polar orthorhombic (Pca21) Hf0.5Zr0.5O2 with Pb on 9.38% of the cation sites and compensating vacancies on 4.69% of the O sites, stress-free, one quasi-random Zr15Hf14Pb3O61 cell, single domain, axis 1 the long one and 3 along the polarization as counted from fluorite
functional: HSE
remark: not checked against measurements
C11: 277 GPa
C22: 297 GPa
C33: 316 GPa
C23: 89 GPa
C13: 77 GPa
C12: 98 GPa

La- and Ta-codoped o-Hf₀.₅Zr₀.₅O₂ (Pca2₁), La at 6.25% and Ta at 6.25% of the cation sublattice, (001) film at -2% biaxial strain, one quasi-random Hf14Zr14La2Ta2O64 cell, single domain, axis 1 the long one and 3 along the polarization as counted from fluorite
functional: r²SCAN
remark: not checked against measurements
C11: 416 GPa
C22: 402 GPa
C33: 406 GPa
C23: 153 GPa
C13: 137 GPa
C12: 185 GPa

Be-Sn co-doped wurtzite GaN with 8.33% Be and 8.33% Sn on the cation sites, stress-free, one quasi-random Ga40Be4Sn4N48 cell, single domain
functional: DFT-LDA
remark: not checked against measurements
C11: 351 GPa
C12: 132 GPa
C13: 99 GPa
C33: 385 GPa
C44: 92 GPa

AlN (wurtzite), Sc content 25% of cation sites, stress-free, one quasi-random Al36Sc12N48 cell, single domain
functional: r²SCAN
C11: 332 GPa
C12: 146 GPa
C13: 127 GPa
C33: 251 GPa
C44: 107 GPa

Ca-Sn co-doped wurtzite AlN with 16.7% Ca and 16.7% Sn on the cation sites, stress-free, one quasi-random Al32Ca8Sn8N48 cell, single domain
functional: HSE
remark: not checked against measurements
C11: 285 GPa
C12: 119 GPa
C13: 102 GPa
C33: 266 GPa
C44: 82 GPa

Zn-Hf co-doped wurtzite Al₀.₆₇Sc₀.₃₃N with 8.33% Zn and 8.33% Hf on the cation sites, stress-free, one quasi-random Al24Sc16Hf4Zn4N48 cell, single domain
functional: r2SCAN+rVV10
remark: not checked against measurements
C11: 285 GPa
C12: 155 GPa
C13: 137 GPa
C33: 163 GPa
C44: 98 GPa

AlN (wurtzite), In content 33.3% of cation sites, (0001) film at 0% biaxial strain, one quasi-random Al32In16N48 cell, single domain
functional: r²SCAN
remark: not checked against measurements
C11: 326 GPa
C12: 127 GPa
C13: 102 GPa
C33: 331 GPa
C44: 90 GPa

polar orthorhombic (Pca21) ZrO2, (011) film at 0% biaxial strain, single domain, axis 1 the long one and 3 along the polarization as counted from fluorite
functional: DFT-LDA
remark: not checked against measurements
C11: 405 GPa
C22: 394 GPa
C33: 373 GPa
C23: 133 GPa
C13: 129 GPa
C12: 167 GPa

wurtzite Al0.75Sc0.25N with Mg on 2.08% of the cation sites and Si on 2.08% of the cation sites, stress-free, one quasi-random Al34Sc12SiMgN48 cell, single domain
functional: r2SCAN+rVV10
remark: not checked against measurements
C11: 329 GPa
C12: 147 GPa
C13: 128 GPa
C33: 252 GPa
C44: 104 GPa

In-doped polar orthorhombic HfO₂ (Pca2₁) with In on 6.25% of cation sites and charge-compensating vacancies on 1.56% of O sites, (111) film at 0% biaxial strain, one quasi-random Hf30In2O63 cell, single domain, axis 1 the long one and 3 along the polarization as counted from fluorite
functional: r²SCAN
remark: not checked against measurements
C11: 367 GPa
C22: 401 GPa
C33: 405 GPa
C23: 133 GPa
C13: 111 GPa
C12: 144 GPa

w-Al₀.₆₇Sc₀.₃₃N:(Ti,C) with Ti substituting 2.08% of cations and C substituting 2.08% of anions, stress-free, one quasi-random Al31Sc16TiCN47 cell, single domain
functional: DFT-LDA
remark: not checked against measurements
C11: 310 GPa
C12: 161 GPa
C13: 142 GPa
C33: 179 GPa
C44: 105 GPa

wurtzite AlN with Sc on 25% of the cation sites, with the dopants confined to every second basal plane, stress-free, Al36Sc12N48 cell, single domain
functional: GGA-PBEsol
C11: 312 GPa
C12: 136 GPa
C13: 125 GPa
C33: 246 GPa
C44: 90 GPa

hexagonal wurtzite GaN containing scandium on 41.7% of cation sites, arranged as whole columns along [0001], stress-free, Ga28Sc20N48 cell, single domain
functional: GGA-PBEsol
remark: not checked against measurements
C11: 265 GPa
C12: 141 GPa
C13: 122 GPa
C33: 204 GPa
C44: 74 GPa

Ba-doped polar orthorhombic Hf₀.₅Zr₀.₅O₂ (Pca2₁) with Ba on 3.12% of cation sites and charge-compensating vacancies on 1.56% of O sites, (001) film at +2% biaxial strain, one quasi-random Zr16Hf15BaO63 cell, single domain, axis 1 the long one and 3 along the polarization as counted from fluorite
functional: DFT-LDA
remark: not checked against measurements
C11: 302 GPa
C22: 349 GPa
C33: 333 GPa
C23: 108 GPa
C13: 93 GPa
C12: 98 GPa

Sr-Sn co-doped wurtzite AlN with 12.5% Sr and 12.5% Sn on the cation sites, stress-free, one quasi-random Al36Sr6Sn6N48 cell, single domain
functional: r²SCAN
remark: not checked against measurements
C11: 289 GPa
C12: 119 GPa
C13: 96 GPa
C33: 288 GPa
C44: 83 GPa

aluminum- and yttrium-doped Pca2_1 Hf₀.₅Zr₀.₅O₂ with the two dopants on 3.12% and 3.12% of the cation sites respectively and 1.56% of the O sites vacant for charge compensation, stress-free, one quasi-random Hf15Zr15AlYO63 cell, single domain, axis 1 the long one and 3 along the polarization as counted from fluorite
functional: r²SCAN
remark: not checked against measurements
C11: 325 GPa
C22: 386 GPa
C33: 388 GPa
C23: 128 GPa
C13: 97 GPa
C12: 127 GPa

Gd-doped polar orthorhombic ZrO₂ (Pca2₁) with Gd on 6.25% of cation sites and charge-compensating vacancies on 1.56% of O sites, (111) film at -2% biaxial strain, one quasi-random Zr30Gd2O63 cell, single domain, axis 1 the long one and 3 along the polarization as counted from fluorite
functional: r2SCAN+rVV10
remark: not checked against measurements; the polar phase is strongly distorted
C11: 364 GPa
C22: 433 GPa
C33: 420 GPa
C23: 148 GPa
C13: 123 GPa
C12: 145 GPa

AlN (wurtzite), Lu content 16.7% of cation sites, (0001) film at 0% biaxial strain, one quasi-random Al40Lu8N48 cell, single domain
functional: DFT-LDA
remark: not checked against measurements
C11: 329 GPa
C12: 146 GPa
C13: 128 GPa
C33: 277 GPa
C44: 99 GPa

Ga-La co-doped wurtzite AlN with 16.7% Ga and 16.7% La on the cation sites, stress-free, one quasi-random Al32Ga8La8N48 cell, single domain
functional: GGA-PBEsol
remark: not checked against measurements
C11: 260 GPa
C12: 121 GPa
C13: 99 GPa
C33: 286 GPa
C44: 71 GPa

Sr-doped polar orthorhombic HfO₂ (Pca2₁) with Sr on 3.12% of cation sites and charge-compensating vacancies on 1.56% of O sites, (001) film at 0% biaxial strain, one quasi-random Hf31SrO63 cell, single domain, axis 1 the long one and 3 along the polarization as counted from fluorite
functional: DFT-LDA
remark: not checked against measurements
C11: 408 GPa
C22: 391 GPa
C33: 384 GPa
C23: 132 GPa
C13: 131 GPa
C12: 163 GPa

wurtzite AlN with Mg on 25% of the cation sites and Ta on 12.5% of the cation sites, (0001) film at -1% biaxial strain, one quasi-random Al30Mg12Ta6N48 cell, single domain
functional: GGA-PBEsol
remark: not checked against measurements
C11: 296 GPa
C12: 134 GPa
C13: 111 GPa
C33: 237 GPa
C44: 81 GPa

polar orthorhombic (Pca21) ZrO2 with La on 6.25% of the cation sites, Al on 6.25% of the cation sites and compensating vacancies on 3.12% of the O sites, stress-free, one quasi-random Zr28La2Al2O62 cell, single domain, axis 1 the long one and 3 along the polarization as counted from fluorite
functional: r²SCAN
remark: not checked against measurements; the polar phase is strongly distorted
C11: 274 GPa
C22: 327 GPa
C33: 362 GPa
C23: 121 GPa
C13: 100 GPa
C12: 110 GPa

Mg-doped polar orthorhombic Hf₀.₅Zr₀.₅O₂ (Pca2₁) with Mg on 3.12% of cation sites and charge-compensating vacancies on 1.56% of O sites, (111) film at +2% biaxial strain, one quasi-random Zr16Hf15MgO63 cell, single domain, axis 1 the long one and 3 along the polarization as counted from fluorite
functional: r²SCAN
remark: not checked against measurements
C11: 249 GPa
C22: 365 GPa
C33: 371 GPa
C23: 109 GPa
C13: 62 GPa
C12: 85 GPa

Al₀.₇₅Sc₀.₂₅N (wurtzite), Y content 2.08% of cation sites, stress-free, one quasi-random Al35Sc12YN48 cell, single domain
functional: r2SCAN+rVV10
remark: not checked against measurements
C11: 323 GPa
C12: 147 GPa
C13: 129 GPa
C33: 246 GPa
C44: 102 GPa

AlN (wurtzite), Sc content 8.33% of cation sites, (0001) film at +2% biaxial strain, one quasi-random Al44Sc4N48 cell, single domain
functional: GGA-PBEsol
remark: not checked against measurements
C11: 323 GPa
C12: 117 GPa
C13: 114 GPa
C33: 246 GPa
C44: 115 GPa

wurtzite-type ZnO containing Ga at 8.33% of cation sites and charge-balancing cation vacancies at 4.17% of cation sites, stress-free, one quasi-random Zn42Ga4O48 cell, single domain
functional: GGA-PBEsol
remark: not checked against measurements; the gap is narrow, which makes responses unsure
C11: 183 GPa
C12: 107 GPa
C13: 94 GPa
C33: 191 GPa
C44: 35 GPa

Al₀.₇₅Sc₀.₂₅N (wurtzite), Ga content 16.7% of cation sites, stress-free, one quasi-random Al28Sc12Ga8N48 cell, single domain
functional: r²SCAN
remark: not checked against measurements
C11: 324 GPa
C12: 144 GPa
C13: 124 GPa
C33: 262 GPa
C44: 100 GPa

Zn-Ti co-doped wurtzite AlN with 16.7% Zn and 16.7% Ti on the cation sites, (0001) film at -3% biaxial strain, one quasi-random Al32Zn8Ti8N48 cell, single domain
functional: r2SCAN+rVV10
remark: not checked against measurements
C11: 380 GPa
C12: 177 GPa
C13: 131 GPa
C33: 383 GPa
C44: 82 GPa

Ca-V co-doped wurtzite AlN with 4.17% Ca and 2.08% V on the cation sites, stress-free, one quasi-random Al45Ca2VN48 cell, single domain
functional: r2SCAN+rVV10
remark: not checked against measurements
C11: 374 GPa
C12: 138 GPa
C13: 112 GPa
C33: 344 GPa
C44: 112 GPa

Y- and Ta-codoped o-ZrO₂ (Pca2₁), Y at 6.25% and Ta at 6.25% of the cation sublattice, (001) film at 0% biaxial strain, one quasi-random Zr28Y2Ta2O64 cell, single domain, axis 1 the long one and 3 along the polarization as counted from fluorite
functional: r2SCAN+rVV10
remark: not checked against measurements
C11: 366 GPa
C22: 383 GPa
C33: 368 GPa
C23: 125 GPa
C13: 109 GPa
C12: 143 GPa

Al₀.₆₇Sc₀.₃₃N (wurtzite), La content 12.5% of cation sites, stress-free, one quasi-random Al26Sc16La6N48 cell, single domain
functional: GGA-PBEsol
remark: not checked against measurements
C11: 222 GPa
C12: 133 GPa
C13: 115 GPa
C33: 187 GPa
C44: 72 GPa

wurtzite ZnO with La on 4.17% of the cation sites and compensating vacancies on 2.08% of the cation sites, stress-free, one quasi-random Zn45La2O48 cell, single domain
functional: HSE
remark: not checked against measurements
C11: 189 GPa
C12: 106 GPa
C13: 93 GPa
C33: 200 GPa
C44: 40 GPa